formula	space group	system	functional	remark	defect formation energy [eV]
ZrCl	-	neutral Cl-on-Zr antisite in a sheet, 36-atom cell, Zr-rich	vdW-DF2	doubtful: it includes the strain energy of another functional's geometry	2.88
Ru6NbTa2Ti3	I4/mmm, tetragonal	neutral Ru-site vacancy (next to 2 Nb, 2 Ta and 4 Ti), 24-atom cell, from the pure elements	DFT-PBEsol	-	1.68
BiGaPd2Ti2	I-42d, tetragonal	neutral Ti-on-Pd antisite, 24-atom cell, from the pure elements	r2SCAN+D3(BJ)	-	2.96
Ti2Te	I4/mmm, tetragonal	neutral H at an interstitial site, 27-atom cell, Ti-rich	SevenNet-0 (machine-learned potential)	-	-0.84
Zr2BiNaO6	C2/m, monoclinic	neutral Zr-site vacancy, 30-atom cell, from the pure elements	DFT-HSE06	-	11.12
Sn7CdO8	Pmm2, orthorhombic	neutral Sn-site vacancy (site 3 of 4), 32-atom cell, from the pure elements	r2SCAN+rVV10	-	2.22
AgPt5Si	P4/mmm, tetragonal	neutral Si-site vacancy, 28-atom cell, from the pure elements	DFT-r2SCAN	-	3.70
CoWGe2Si2	P4/mmm, tetragonal	neutral Ge-site vacancy, 24-atom cell, from the pure elements	DFT-PBEsol	-	-0.69
InGaAl4As6	P3m1	neutral Al vacancy (site 4 of 4), 48-atom cell, from the pure elements	DFT (LDA)	doubtful	3.59
PdGdKO3	C2/m, monoclinic	neutral O-site vacancy (next to 1 Pd), 36-atom cell, from the pure elements	DFT-HSE06	doubtful: it includes the strain energy of another functional's geometry	3.27
Zn11NiMg	P-1, triclinic	neutral O at an interstitial site, 26-atom cell, from the pure elements	optB88-vdW	doubtful: it includes the strain energy of another functional's geometry	-2.27
monazite-type CaSO4	P21/c	neutral O vacancy (site 1 of 4), 24-atom cell, from the pure elements	r2SCAN+rVV10	-	3.38
ordered Ta0.5Nb0.5O2	I41, tetragonal	neutral O-site vacancy (site 2 of 4), 24-atom cell, from the pure elements	DFT (LDA)	doubtful: it includes the strain energy of another functional's geometry	6.51
Nb2CuC	P63/mmc	neutral Cu vacancy, 32-atom cell, from the pure elements	r2SCAN+D3(BJ)-ATM	-	1.24
V3MoSe8	Pm, monoclinic	neutral vanadium-site vacancy (site 1 of 3), 24-atom cell, from the pure elements	rVV10	-	3.37
Au4GeBi2	P21/m, monoclinic	neutral Au-on-Bi antisite (next to 6 Au and 1 Ge), 28-atom cell, from the pure elements	DFT-r2SCAN	doubtful: it includes the strain energy of another functional's geometry	0.17
In4Co2La3	P3, trigonal	neutral La-on-Co antisite (6-fold site), 27-atom cell, from the pure elements	DFT-HSE06	doubtful: it includes the strain energy of another functional's geometry	0.65
NiRu2Mo3	P-6m2, hexagonal	neutral Ru-site vacancy, 54-atom cell, from the pure elements	DFT-HSE06	doubtful: it includes the strain energy of another functional's geometry	3.20
Pd2CsF5	C2/c, monoclinic	neutral F-site vacancy (site 1 of 2), 32-atom cell, from the pure elements	DFT-HSE06	doubtful: it includes the strain energy of another functional's geometry	-1.33
ScYB4	P6/mmm, hexagonal	neutral Y-on-Sc antisite, 24-atom cell, from the pure elements	TM	doubtful: it includes the strain energy of another functional's geometry	0.89
MoNb14Ta	P4/mmm, tetragonal	neutral Nb-site vacancy (site 5 of 5), 32-atom cell, from the pure elements	DFT-r2SCAN	-	2.95
Y8Ni	P-62m	neutral Y interstitial, 27-atom cell, Ni-rich	MACE-MPA-0 (machine-learned potential)	-	1.68
HfGe2SiO8	C2/m	neutral Ge vacancy, 24-atom cell, from the pure elements	SevenNet-l3i5 (machine-learned potential)	-	10.25
RuTa15	Pm-3m, cubic	neutral Ta-site vacancy (site 4 of 4), 32-atom cell, Ru-rich	SG4	doubtful: it includes the strain energy of another functional's geometry	3.46
Ni3Co2Fe3Mn2	Pm, monoclinic	neutral Co-site vacancy (next to 2 Co, 4 Fe, 4 Mn and 2 Ni), 30-atom cell, from the pure elements	DFT-HSE06	doubtful: it includes the strain energy of another functional's geometry	0.11
Sn3InAg12	P4/mmm, tetragonal	neutral Sn interstitial, 32-atom cell, from the pure elements	PET-OMat-S (machine-learned potential)	-	2.35
Al2Sc3YN6	C2/m, monoclinic	neutral Sc-site vacancy (site 1 of 2), 36-atom cell, from the pure elements	DFT (LDA)	doubtful: it includes the strain energy of another functional's geometry	10.17
InNiIrSc	F-43m, cubic	neutral Sc-on-Ir antisite, 32-atom cell, from the pure elements	rMS-RPBEl	doubtful: it includes the strain energy of another functional's geometry	1.96
ordered Hf0.5Ti0.5O2	Pnc2, orthorhombic	neutral Hf-on-Ti antisite, 24-atom cell, from the pure elements	MACE-MPA-0+D3(BJ) (machine-learned potential)	-	-1.54
ordered In0.125Ga0.875Sb	Pmm2, orthorhombic	neutral Sb-site vacancy (site 4 of 6), 32-atom cell, from the pure elements	DFT-r2SCAN	doubtful: it includes the strain energy of another functional's geometry	3.64
ordered LaPd2As1.5P0.5	P-4m2, tetragonal	neutral Pd-site vacancy (site 2 of 3), 40-atom cell, from the pure elements	DFT-HSE06	doubtful: it includes the strain energy of another functional's geometry	1.58
IrSc6O12	R-3, rhombohedral	neutral Ir interstitial, 38-atom cell, from the pure elements	DFT-PBEsol	-	2.02